{"compound": "reaction dmpd* → CH3C(CH)CHC(CH2)CH3* + H* on Ru(10-15)", "system": "dmpd: 2,4-dimethylpentadienyl", "method": "rev-vdW-DF2", "remark": "not checked against measurements", "ΔE_rxn (species adsorbed separately) [eV]": 0.35}
{"compound": "bare (0001) surface of α-Al2O3", "system": "surface Al atom (bonded to 5 O; 1.5 Å below the adsorbate-free surface's top heavy atom) beside reacted BCl3 (split into BCl2 (on Al and O) and Cl (on Al)), surface coverage 0.73 nm⁻²", "method": "r²SCAN ΔSCF on r²SCAN+rVV10 geometries", "remark": "its lab check passed, but had no case like this; other products may be lower", "Al 2p3/2 chemical shift referenced to the substrate's own Al 2p3/2 line [eV]": 0.29, "initial-state contribution to the Al 2p3/2 core-level shift relative to the substrate peak [eV]": 0.14, "relaxation contribution to the Al 2p3/2 chemical shift with respect to the substrate peak [eV]": 0.15}
{"compound": "decomposition of surface-bound SiH2OC(CH3)(CHC(CH3)(O)) to adsorbed acetylacetonate and adsorbed SiH2 on molybdenum (111)", "system": "acac: acetylacetonate", "method": "harmonic transition-state theory on rev-vdW-DF2", "remark": "this method missed its lab check on barriers; the barrier may be too low, as DFT didn't follow the whole path", "log10 kf(200 °C) in s⁻¹": 8.3, "log10 kf(300 °C) in s⁻¹": 9.2, "log10 kf(400 °C) in s⁻¹": 9.7, "lg(k_rev/s⁻¹) at 300 °C, site-normalised, unit coverages": 4.5}
{"compound": "InGaZnO4", "space_group": "P2/m", "system": "vacancy of O next to interstitial H, with its cations ordered, on the O site with 3 In + 1 Zn neighbours at a mean 2.12 Å, net spin 1 μB at charge +2 and 0 μB at charge +1, in a metastable form at charge +1", "method": "HSE06 hybrid DFT", "remark": "one charge is never the lowest (negative U); the pair isn't bound at some charges", "total mass-weighted distortion ΔQ (+2/+1) [amu^½ Å]": 6.89, "ΔR_max between charge states +2 and +1 [Å]": 0.76}
{"compound": "gas-phase dissociative ionization e⁻ + WCl5(SMe) → WCl4(SMe) + Cl⁺ + 2 e⁻", "method": "ωB97M-V//ωB97X-D3(BJ)", "remark": "not checked against measurements", "thermochemical threshold at 0 K [eV]": 14.61}
{"compound": "Pt5CdP", "space_group": "P4/mmm", "system": "r2SCAN structure", "method": "HSE06 + Boltzmann transport with a constant mean free path", "remark": "the same calculation in r2SCAN missed its lab check; a component's sign depends on the scattering that is assumed", "initial slope dρ_H/dB of the ordinary Hall resistivity for B ∥ a at 295 K (negative if electron-like) [×10⁻¹⁰ m³/C]": 4.47, "ordinary Hall coefficient R0 in the low-field limit (T = 295 K, H ∥ c, negative for electrons) [×10⁻¹⁰ m³/C]": 2.46, "ordinary Hall effect (OHE) coefficient averaged over orientations at 295 K (weak field, negative for electrons) [×10⁻¹⁰ m³/C]": 3.80}
{"compound": "cluster of 4 Cu atoms on α-cristobalite SiO2(101) terminated by 2.4 OSi(CH3)3 and 2.4 OH groups per square nanometer", "system": "most favorable adsorption geometry found, cluster unreacted with the surface", "method": "rev-vdW-DF2", "remark": "the same calculation in r2SCAN+rVV10 missed its lab check; may include a change of the surface itself; an atom lies within the surface", "ΔE per atom relative to bulk metal [eV]": 1.71, "Eb = (E_slab + n E_atom − E_cluster/slab)/n [eV]": 1.89, "ΔE of fission into supported clusters of size 2 and 2 [eV]": 0.87}
{"compound": "the reaction SiH4* + F* → SiH3* + HF* on Si-terminated IrSi(011) (axes b < a < c)", "method": "harmonic transition-state theory on optB88-vdW//rev-vdW-DF2", "remark": "the same calculation in rev-vdW-DF2 missed its lab check on barriers", "lg(kf/s⁻¹) at 200 °C, site-normalised, unit coverages": -7.2, "lg(kf/s⁻¹) at 300 °C, site-normalised, unit coverages": -3.9, "lg(kf/s⁻¹) at 400 °C, site-normalised, unit coverages": -1.6, "lg(k_rev/s⁻¹) at 300 °C, site-normalised, unit coverages": 0.2}
{"compound": "F-covered Si(100)-p(2×1) with all dimers doubly occupied (one F per dimer Si)", "system": "C atom (in CH3; bonded to 3 H, and to Si of the surface) of reacted AlMe2Cl (split into CH3AlClF (with F from the slab, on F) and CH3 (on Si)), surface coverage 0.85 nm⁻²", "method": "HSE06 ΔSCF on r²SCAN+rVV10 geometries", "remark": "not checked against measurements; other products may be lower", "C 1s CLS (reference: C bonded to 3 H and Al in AlMe2Cl gas) [eV]": 0.08}
{"compound": "the transition state in the aqueous cleavage of the Ge-H bond of GeH(GeH3)2-H (a cluster model of germanium) by water (helped by H3PO4)", "system": "3 further explicit waters, etchant at 1 mol/L, direct path with no adduct; at this point: Ge-O forms, Ge-H breaks and 3 H transfers", "method": "ωB97M-V/SMD//B3LYP-D4", "bond order (Wiberg) of the Ge–H linkage to the departing fragment": 0.40, "IAO atomic charge at the Ge centre [e]": 0.34, "q_IAO(leaving H) [e]": -0.16, "Wiberg index of the developing Ge···O bond": 0.23}
{"compound": "wz-Ga0.75Sc0.25N with a cation-site Y concentration of 2.08%", "system": "zero stress, single Ga35Sc12YN48 SQS, lowest-energy unconstrained switching path found, 48 f.u. reversed", "method": "DFT (PBEsol)", "remark": "not checked against measurements", "ferroelectric switching energy barrier [meV per formula unit]": 87.1}
{"compound": "Li2PtIn", "space_group": "F-43m, no. 216", "system": "(111) surface orientation, in-plane transport direction orthogonal to [10-1], no grain boundaries, purely diffuse surface scattering", "method": "r²SCAN + a Boltzmann size-effect model", "remark": "not checked against measurements; its bulk resistivity comes from a calculation that missed its lab check", "square-wire resistivity at 295 K and 5 nm linewidth [μΩ cm]": 26.6, "square-wire resistivity at 295 K and 10 nm linewidth [μΩ cm]": 17.6, "square-wire resistivity at 295 K and 20 nm linewidth [μΩ cm]": 13.0}
{"compound": "clean TiN(100) surface", "system": "reaction [C4H10O3P]* + Ru(tmm)(CO)3 → [C4H10O3P]Ru(tmm)(CO)2* + CO (Ru(tmm)(CO)3 = tricarbonyl(trimethylenemethane)ruthenium) at a full inhibitor layer of butylphosphonic acid (bound by BuPO3H2 → PC4H10O3* + ½ H2; 5.6 per nm²), surface cell area 1.78 nm²", "method": "r²SCAN+rVV10", "remark": "not checked against measurements; from a constrained structure, not a true saddle", "ΔETS (vs. separated reactants) [eV]": 8.87}
{"compound": "TS1 structure on the aqueous-phase pathway for Ge–O scission of GeCl3-OGeH3 (a molecular model of GeO2) by the OH⁻ anion", "system": "3 further explicit waters, etchant at 1 mol/L, associative path; at this point: Ge-O forms and H transfer", "method": "B3LYP-D4/C-PCM", "Ge(central)–O(leaving) bond length [Å]": 1.738, "magnitude of the imaginary frequency ν‡ [cm^-1]": 40, "forming Ge–O bond distance [Å]": 3.099, "angle between the forming bond and the leaving-group bond [deg]": 72}
{"compound": "Cu (111), bare", "system": "reaction AlMe2(OiPr) → C5H12AlO* + H* (by C-H scission; AlMe2(OiPr) = isopropoxodimethylaluminium) at a full inhibitor layer of acetic acid (bound by AcOH → C2H3O2* + ½ H2; 6.7 per nm²), surface cell area 1.48 nm²", "method": "r²SCAN+rVV10", "remark": "the inhibitors move aside, over an unknown barrier", "reacting C···H separation at the transition state [Å]": 1.72, "reacting H···Cu separation at the transition state [Å]": 1.60, "reacting C···Cu separation at the transition state [Å]": 2.23}
{"compound": "a free-standing (101) film of 5 cation layers cut from tetragonal (P42/nmc) ZrO2", "system": "indexed on a 3.6 × 3.6 × 5.2 Å cell, 2×1 cell, bare", "method": "r²SCAN+rVV10", "remark": "not checked against measurements; the k-mesh can miss a band edge", "average ionization potential of the two surfaces [eV]": 7.15, "electron affinity χ (two-surface average) [eV]": 2.92, "calculated band-gap energy (counting any surface states) [eV]": 4.22}
{"compound": "gas-phase reaction WCl6 + HF → WFCl5 + HCl", "method": "CCSD(T)//PBE0-D3(BJ)", "ΔH_rxn at 298 K [kJ mol⁻¹]": -23.1}
{"compound": "bare (111)-oriented iridium surface", "system": "C atom (in CH3; bonded to 3 H, and to Ir of the surface) of the adsorbed product of the step Pt(MeCp)Me3 → Pt(MeCp)Me2* + Me*, surface coverage 0.98 nm⁻²", "method": "RPBE ΔSCF on r²SCAN+rVV10 geometries", "remark": "its lab check passed, but had no case like this; the product may have lower forms", "C 1s binding energy (referenced to the Fermi level, calibrated to one measured line) [eV]": 282.94}
{"compound": "NH3* + F* -> NH2* + HF* step on the Al-terminated RuAl(100) slab", "method": "optB88-vdW//rev-vdW-DF2", "remark": "not checked against measurements", "ΔE_rxn (species adsorbed separately) [eV]": 1.59}
{"compound": "Si–N scission reaction between F⁻ and a water-solvated silicon nitride cluster (Si(OH)F2-NHSiH3)", "system": "explicit solvation by 3 further H2O, 1 mol dm⁻³ etchant, by an associative mechanism", "method": "DLPNO-CCSD(T)/CBS//B3LYP-D4 plus ωB97M-V/SMD solvation", "remark": "this method missed its lab check; ωB97M-V's Si-N barriers are far below those from measured etch rates", "ΔG‡(25 °C, largest rise from reactants or any earlier minimum, incl. off-path) [kJ mol⁻¹]": 68.2, "common logarithm of the transition-state theory (TST) rate per bond per second in 1 molar etchant at 25 °C": 0.9}
{"compound": "a-Si3N4 surface bearing 4.3 NH2 groups and 4.3 NH groups per nm²", "system": "(cyclopentadienyl)tris(dimethylamido)hafnium adsorbed on a full inhibitor layer of butanoic acid (bound by nPrCOOH + NH2* → C4H7O2* + NH3; 4.3 per nm²), surface cell area 1.16 nm²", "method": "transition-state theory on rev-vdW-DF2//r²SCAN+rVV10", "remark": "not checked against measurements; one patch of a glass that a learned potential made; the slab has a lower form; with estimated vibrations", "Arrhenius activation energy of molecular desorption at 250 °C [eV]": 0.66, "log10(k_des/s⁻¹) for molecular desorption at 150 °C": 11.2, "log10(k_des/s⁻¹) for molecular desorption at 250 °C": 12.7}
{"compound": "amorphous-Al2O3/β-Ga2O3(-201) stack", "system": "Al atom (bonded to 4 O at 1.74 to 1.79 Å; 3.5 Å from the defect's centre; 3.7 Å into the amorphous Al2O3 from the interface) at an O vacancy (charge +2; 5.4 Å into the amorphous Al2O3 from the interface) in a stack", "method": "HSE06 hybrid DFT", "remark": "one small model of the interface; the glass has partly ordered; includes a wider rearrangement of the stack; atoms move off their sites", "IAO-derived net atomic charge q(Al) in the ground state [e]": 1.34}
{"compound": "thermal ALD of Rh on Rh(111) from RhCl3, then SiH4", "system": "doses: 10 Pa for 2 s then 100 Pa for 10 s, with 5 s purges", "method": "a mean-field microkinetic model on r²SCAN+rVV10//rev-vdW-DF2 (worse than guessing on published processes)", "remark": "this model missed its lab check; some by-products' volatility is assumed; the slab's lower magnetic state isn't used", "low-temperature edge of the ALD window for temperatures scanned from 50 to 400 °C [°C]": 350, "ALD window upper limit (scan range 50–400 °C) [°C]": 400}
{"compound": "gaseous Zn(SiH3)", "system": "name: (silyl)zinc", "method": "binary-encounter-Bethe (BEB) theory on Hartree-Fock orbitals with an ωB97M-V threshold", "remark": "not checked against measurements", "total electron-impact ionization cross section at 50 eV [Å²]": 8.19, "total electron-impact ionization cross section at 70 eV [Å²]": 8.14, "total electron-impact ionization cross section at 100 eV [Å²]": 7.57, "total electron-impact ionization cross section at 200 eV [Å²]": 5.83, "total electron-impact ionization cross section at 500 eV [Å²]": 3.52, "total electron-impact ionization cross section at 1000 eV [Å²]": 2.21}